* InGaZnO4 in a low-density amorphous state at 5.53 g/cm³, O atom (neighbours Ga at 1.87 Å (which has 4 O), Ga at 1.91 Å (3 O), In at 2.12 Å (5 O); 3.0 Å from the defect) at an O vacancy (charge 0; the missing O was bonded to 1 In, 1 Ga and 1 Zn; nearest metals Ga at 1.5 Å, Zn at 1.7 Å, In at 2.1 Å, Ga at 2.8 Å and Ga at 3.3 Å), 1 eV broadening, energy scale calibrated to ZnO's measured peak: r2SCAN with half a core hole (remark: not checked against measurements; a learned potential made the glass) O K-edge absorption cross section at the 1st of 3 peaks 1.26 Mb, X-ray absorption cross-section σ at the 2nd of 3 O K-edge peaks 0.52 Mb, O K-edge XANES intensity at the top of peak 3 of 3 (as a cross section) 0.46 Mb